Computed values

Calculations on the gas-phase reaction AlH2(NiPr2) → AlH3 + iPrN=CMe2 with PBE0-D3(BJ) (remark: not checked against measurements; the saddle lies below the separated products) yield a one-step enthalpy of the transition state relative to the reactants at 298 K of 116.4 kJ/mol and a one-step activation entropy at 298 K and 1 bar of -7 J/(mol K).

Calculations on the reaction MoCl4* → MoCl3* + Cl* (further dissociation; following MoCl5 → MoCl4* + Cl*; the grafted Mo is bonded to four W of the surface) on clean (110) surface of W (A = 1.13 nm² per surface cell) with r2SCAN+rVV10 yield a TS bond length of the Mo–Cl bond that is cleaved of 2.90 Å and a minimum possible magnitude of the imaginary frequency at the saddle point of 67 cm^-1.

With r2SCAN with half a core hole, we obtain for an O atom (neighbours Ga at 1.80 Å (which has 4 O), Zn at 1.87 Å (4 O), In at 2.20 Å (6 O); 3.53 Å from the defect) at an O vacancy (charge 0; the missing O was bonded to 1 Ga and 2 Zn; nearest metals Zn at 1.8 Å, Zn at 2.4 Å, Ga at 3.5 Å, Zn at 3.6 Å and Zn at 3.6 Å) in non-crystalline InGaZnO4 (broadened by 1 eV, energy scale aligned to the experimental peak of ZnO) (remark: such values missed their lab check; a learned potential made the glass; it may ionize in a larger cell; includes a lasting rearrangement of the glass) a X-ray absorption onset E_onset at the O K edge (0.25 Mb criterion) of 531.91 eV, a spectral centroid Ec of the oxygen K-edge absorption in the range 528 to 548 eV of 538.98 eV, a 1st peak energy in O K-XANES (of 2 peaks) of 535.6 eV and an absorption peak position E_peak at the O K edge (peak 2 of 2) of 538.7 eV.

Calculations on a Zn atom (bonded to 4 O at 1.87 to 2.09 Å) in non-crystalline In-Zn oxide of metal composition In:Zn = 1:1 (quenched, defect-free, sample ID 4) with r2SCAN with semicore states (remark: such values missed their lab check; a learned potential made the glass) yield a nuclear quadrupole coupling constant C_Q of ⁶⁷Zn of 29.4 MHz.

With DFT-LDA, we obtain for Ca-doped polar orthorhombic (Pca2_1) ZrO2 with Ca on 3.12% of cation sites, compensating vacancies on 1.56% and uncompensated vacancies on 1.56% of the O sites (stress-free, one Zr31CaO62 SQS, monodomain, 1 = long axis, 3 = polarization direction with fluorite as the nonpolar reference) (remark: not checked against measurements) a 33 component of the piezoelectric strain tensor d of -4.3 pm/V, a 31 component of the piezoelectric strain tensor d of 1.5 pm/V, a 32 component of the piezoelectric strain tensor d of -3.3 pm/V, a 15 component of the piezoelectric strain tensor d of -0.4 pm/V, a 24 component of the piezoelectric strain tensor d of 10.3 pm/V and a substrate-clamped piezoelectric response d33,f along c of -4.95 pm/V.

Calculations on polar orthorhombic (Pca21) Hf0.5Zr0.5O2 with Gd on 12.5% of the cation sites and compensating vacancies on 3.12% of the O sites ((111) film at 0% biaxial strain, one quasi-random Hf14Zr14Gd4O62 cell) with r2SCAN+rVV10 yield a Q_Bader(Gd), mean of 2.21 e, a Q_Bader(Hf), mean of 2.72 e, a Q_Bader(Zr), mean of 2.68 e and a Q_Bader(O), mean of -1.36 e.

Calculations on a single Cu adatom on Co(0001) with Mn in a quarter of its top layer with r2SCAN+rVV10 (remark: this method missed its lab check on metal adatoms; the added element's arrangement is assumed) yield an atomic adsorption energy with respect to the isolated atom (negative means binding) of -3.740 eV.

With r2SCAN+rVV10, we obtain for the etch step (*Si)SiF3 + H2O(g) → *SiH + SiF3(OH)(g) (H2O breaking the last Si-Si back bond; once the site has reacted with 2 F2) on dimerized Si(100)-(2×1) with one terminal Si-F bond per dimer atom (simulation cell of 1.18 nm²) (remark: this method missed its lab check on barriers; a higher saddle may lie on the way; may include the relief of strain in an etched pit; the saddle covers only a later part of the step; the saddle covers only part of the step) a reverse barrier from the adsorbed products of 1.98 eV.

With PBE0-D3(BJ)//ωB97X-D3(BJ), we obtain for the gas-phase ion-pair formation e⁻ + GaH2Me → GaH2⁺ + CH3⁻ + e⁻ (remark: not checked against measurements) a thermodynamic threshold (T = 0 K) of 10.24 eV.

Calculations on an O atom (bonded to 2 In and 1 Ga; 3.20 Å from the defect) at interstitial H (charge -1; as a hydroxyl; nearest metals In at 2.6 Å, In at 2.6 Å, In at 2.7 Å, Ga at 2.8 Å and In at 2.8 Å) in amorphous In-Ga-Zn-O (In:Ga:Zn = 2:2:1) with LAK on r2SCAN geometries (remark: such values missed their lab check; a learned potential made the glass; it may ionize in a larger cell; metals trap two of the electrons, and in HSE06 such forms are almost never as stable as charge +1) yield a C_Q(¹⁷O) of 3.28 MHz.

With r2SCAN meta-GGA, we obtain for wurtzite GaN with B on 4.17% of the cation sites ((0001) film at -3% biaxial strain, one quasi-random Ga46B2N48 cell, lowest unconstrained path found for polarization reversal in 48 formula units) (remark: not checked against measurements) a ΔEsw (switching barrier) of 122.9 meV per formula unit.

Calculations on an O atom (bonded to 2 In and 1 Ga; 3.78 Å from the defect) at interstitial H (charge -1; as H on metal; nearest metals In at 1.8 Å, Ga at 2.2 Å, Zn at 2.3 Å, In at 3.1 Å and In at 3.3 Å) in amorphous In-Ga-Zn-O (In:Ga:Zn = 3:1:2) with LAK on r2SCAN geometries (remark: such values missed their lab check; a learned potential made the glass; usually not the lowest form at this charge) yield a C_Q(¹⁷O) of 4.31 MHz.

With rev-vdW-DF2 with HSE06 band edges, we obtain for an Au interstitial defect in hexagonal GaN (Δμi = 0 for all elements, relative to the elemental phases) (remark: a lower state may be missing; not checked against measurements) a formation energy for EF in the middle of the band gap of 6.96 eV and a favored charge state for the Fermi level at the gap center of 1 e.

Calculations on a Br atom (in Br2HHfO; bonded to Hf; one of 2 alike) of the adsorbed product of the step O-HfBr3* + H2O → O-HfBr2(OH)* + HBr (earlier: HfBr4 binds at O-H and loses Br as HBr) on α-cristobalite SiO2(101) slab with single (Q3) silanols at a coverage of 4.9 nm⁻² (at a coverage of 0.61/nm²) with PBEsol ΔSCF on r2SCAN+rVV10 geometries (remark: not checked against measurements; the product may have lower forms) yield a Br 3d5/2 core-electron binding energy shift (ΔCEBE) relative to Br bound to Hf in an isolated HfBr4 molecule of -1.66 eV.

Calculations on a free-standing 0.62 nm diameter [0001] nanowire of TaN [P-6m2] (8 atoms per repeat, as Ta4N4) with r2SCAN meta-GGA (remark: partly reconstructed from the ideal cut; magnetic here, unlike the bulk, perhaps spuriously) yield a density of states at the Fermi level of 0.178 states/(eV atom).

Calculations on the dissociation step *Ru(C2H5)(CO)2 → *Ru(C2H5)(CO) + *CO on the (10-15) facet of Ru with rev-vdW-DF2 (remark: this method missed its lab check) yield an Ea from the adsorbed reactant of 0.06 eV.